crystal & symmetry & case & theory & remark & result \\
\hline
the gas-phase ligand exchange RuOF4 + Al(C2H5)3 → RuO(C2H5)F3 + Al(C2H5)2F & - & - & r²SCAN-D4//ωB97X-D3(BJ) (ωB97X-V for some structures) & not checked against measurements & enthalpy of activation at 298 K (singlet pathway, from separated reactants) -80.1 kJ/mol \\
monoclinic ZrO2 & P21/c & Mg on Zr's site next to Sc on Zr's site, charge -1, atom: O with 1 O at 1.49 Å, 1 Mg at 2.05 Å and 1 Zr at 2.23 Å, 2.0 Å from the defect & r²SCAN & - & ground-state Bader charge of O -0.74 e; defect-induced change in the Bader charge on oxygen 0.56 e \\
cubic yttria & - & Zn on the Y site (Zn_Y), Y site in a shell of 6 O, mean radius 2.28 Å, charge states -1 and -2 with net moments of 0 μB and 1 μB respectively & HISS & it has rearranged away from the named sites; one charge is never the lowest (negative U); one vibration describes it poorly; the host also self-traps holes; such values missed their lab check & luminescence band width at 0 K for capture of a hole by the defect with charge -2 0.55 eV \\
gas-phase ligand exchange MoCp2Cl2 + SiH3N(CH3)2 → Mo(N(CH3)2)Cp2Cl + SiH3Cl & - & - & PW6B95-D3(BJ)//ωB97X-D3(BJ) & not checked against measurements; part of the path wasn't followed, so the barrier may be higher & TS enthalpy at 298 K relative to separated reactants (singlet pathway, step 1 of 2) 129.5 kJ/mol \\